DFT results

At the HSE06 level, the Br_Te defect (site 1 of 3) in a sheet of Sb4S3Te3 (1 of 6 replaced) (remark: doubtful) shows a total spin magnetic moment of the cell of 0.498 μ_B and a max. atomic spin moment m_s of 0.044 μ_B.
At the r2SCAN+D3(BJ) level, monoclinic HfTaTe4 in P2/m, #10 shows an a of 6.616 Å, a unit-cell parameter b of 3.813 Å, a unit-cell edge length c of 6.782 Å, a ρ_calc of 8.441 g cm⁻³, a mean nearest-neighbour distance of 2.817 Å and an average nearest-neighbor distance around Ta (CN = 6) of 2.810 Å.
At the GGA-PBEsol level, the (11-20) surface of GaN in R-3m (4.7 Å film) shows a workfunction of 4.3 eV. In experiments on GaN (P63mc), the work function is 4.1 eV.
At the GGA-PBEsol level, Sr substituting for Rb in CsRbSb2O6 in Fm-3m (1 in 4) shows a substitution energy E_sub of -5.0 eV.